Simulation summary

We ran LAK on r²SCAN geometries on an In atom (bonded to 6 O; 2.95 Å from the defect) at interstitial H (charge +1; as a hydroxyl; nearest metals Ga at 2.3 Å, In at 2.4 Å, In at 2.6 Å, Ga at 2.7 Å and In at 2.9 Å) in a-InGaO (In:Ga = 1:2) (remark: such values missed their lab check, which had only other elements; a learned potential made the glass) and found that its quadrupole coupling C_Q of ¹¹⁵In is 212 MHz. We ran HSE on a Be-for-Si substitution next to a vanadium-for-Si substitution in 4H-silicon carbide (4H polytype, charge -2, spin 1/2, on the hexagonal site of Si and the quasi-cubic site of Si, about Cs symmetry, nucleus: C with 3 Si at 1.85 to 1.88 Å and 1 V at 1.98 Å, 1.98 Å from the atom with the most spin, mean of 2 alike) and found that its principal ¹³C hyperfine value (smallest in size) is -13.5 MHz, its principal ¹³C hyperfine value (middle in size) is -16.6 MHz, its principal ¹³C hyperfine value (largest in size) is -17.1 MHz and its core-polarization part of the isotropic ¹³C hyperfine coupling is 2.81 MHz. We ran LAK on r²SCAN geometries on an O atom (bonded to 2 In and 2 Zn at 2.04 to 2.21 Å) in a-InZnO (In:Zn = 1:1) (defect-free, quenched sample 7) (remark: such values missed their lab check; a learned potential made the glass) and found that its quadrupole coupling C_Q of ¹⁷O is -3.27 MHz. When the etch step (*N)Si(OH)3 + H2O(g) → *NH + Si(OH)4(g) (H2O breaking the last Si-N back bond, with a neighbouring group of the surface as the proton's relay; once the site has reacted with 2 H2O) on β-Si3N4(0001) with a mixed termination of 6.0 NH2 nm⁻² and 6.0 NH nm⁻² (1.50 nm² cell) is calculated with r²SCAN+rVV10, the highest occupied level of the slab (before the step, relative to vacuum) is -4.63 eV, the lowest unoccupied level of the slab (before the step, relative to vacuum) is -0.66 eV, the highest occupied level of the slab (after the step, with any gaseous product gone, relative to vacuum) is -4.28 eV and the lowest unoccupied level of the slab (after the step, with any gaseous product gone, relative to vacuum) is -0.55 eV. We ran optB88-vdW//rev-vdW-DF2 on the conversion of surface-bound CH3CH2I to surface-bound C2H5 and one I adatom on Ru(0001) with acac preadsorbed at an areal density of 2.5 nm⁻² (1.59 nm² cell, acac: acetylacetonate) (remark: the same calculation in rev-vdW-DF2 missed its lab check on clean surfaces' barriers; any barrier to entering the layer is left out) and found that its energy of the transition state relative to the gas-phase reactant is -1.11 eV. We ran r²SCAN on layered hexagonal ZnO with Y donors on 8.33% of the cation sublattice and compensating metal-site vacancies on 4.17% of it, flat layers imposed (stress-free, one quasi-random Zn42Y4O48 cell) (remark: not checked against measurements) and found that its lattice constant a is 3.457 Å and its lattice constant c is 4.497 Å. When GaP (F-43m) with C on 3.12% of the P sites (7.7×10²⁰ cm⁻³) (periodic array of neutral dopants, at the undoped r2SCAN lattice, no spin-orbit coupling) is calculated with TASK on r²SCAN geometries (remark: not checked against measurements), the Fermi level below the valence band edge is 0.221 eV and the Fermi level below the conduction band edge is 2.593 eV. We ran r²SCAN+rVV10 on the etch step (*O)3Si(OH) + HF(g) + H2O(g) → (*O)2SiF(OH) + *OH + H2O(g) (HF breaking the Si-O back bond, with H2O as the proton's relay) on amorphous SiO2 carrying 2.1 O-bound trimethylsilyl groups and 2.1 OH on each square nanometer (at the Si that starts bonded to O at 1.60, O at 1.61, O at 1.62 and O at 1.65 Å, whose 1.61 Å bond breaks, 1.45 nm² cell) (remark: not checked against measurements; one patch of a glass that a learned potential made; one site of one small amorphous model; the product is barely a minimum) and found that its reaction energy (from the separated reactants to the adsorbed products, before desorption) is 0.24 eV.